Simulation summary

When AlGaPbBr6 (R3) (+0.5% uniaxial strain along [11-20]) is calculated with HSE06+D3(BJ), the calculated minimum direct band gap is 3.615 eV.